[r²SCAN+rVV10] amorphous SiO₂ with 4.1 OH/nm², WF6 adsorbed on a full inhibitor layer of acetic acid (bound by AcOH + OH* → C2H3O2* + H2O; 3.4 per nm²), A = 1.45 nm² per cell (remark: not checked against measurements; one patch of a glass that a learned potential made; the slab has a lower form): molecular ΔE_ads (negative for binding) = -0.45 eV
[ωB97M-V//r²SCAN+rVV10] amorphous Al₂O₃ with 7.2 OH/nm², H2 adsorbed on a full inhibitor layer of iodoethane (bound by EtI + H* → C2H5* + HI; 4.5 per nm²), A = 1.11 nm² per cell (remark: r2SCAN+rVV10 missed its lab check on layers' densities and losses; one patch of a glass that a learned potential made; the slab has a lower form): molecular ΔE_ads (negative for binding) = -0.15 eV
[r²SCAN+rVV10] bare (0001) face of ruthenium, tetrakis(ethylmethylamido)hafnium adsorbed on a full inhibitor layer of pyridine (bound by pyridine → pyridine*; 2.5 per nm²), less one molecule per cell,, A = 1.57 nm² per cell (remark: not checked against measurements): molecular ΔE_ads (negative for binding) = -1.41 eV
[optB88-vdW//r²SCAN+rVV10] bare (110) face of tungsten, bis(ethylcyclopentadienyl)ruthenium adsorbed on a full inhibitor layer of trimethoxy(propyl)silane (bound by Si(nPr)(OMe)3 → SiC5H13O2* + CH2O* + ½ H2; 2.0 per nm²), A = 1.48 nm² per cell (remark: not checked against measurements): molecular ΔE_ads (negative for binding) = -1.30 eV
[HSE06-D3(BJ)//r²SCAN+rVV10] amorphous Si₃N₄ with 4.3 NH₂ and 4.3 NH per 100 Å² of surface, RuO4 adsorbed on a full inhibitor layer of pivalic acid (bound by tBuCOOH + NH2* → C5H9O2* + NH3; 3.4 per nm²), less one molecule per cell,, A = 1.16 nm² per cell (remark: not checked against measurements; one patch of a glass that a learned potential made; the slab has a lower form): molecular ΔE_ads (negative for binding) = -0.68 eV
[HSE06-D3(BJ)//r²SCAN+rVV10] amorphous HfO₂ with 6.7 OH/nm², (cyclopentadienyl)trimethoxohafnium adsorbed on a full inhibitor layer of bis(dimethylamino)dimethylsilane (bound by SiMe2(NMe2)2 + H* → SiC4H12N* + C2H7N; 1.7 per nm²), less one molecule per cell,, A = 1.19 nm² per cell (remark: not checked against measurements; one patch of a glass that a learned potential made): molecular ΔE_ads (negative for binding) = -2.01 eV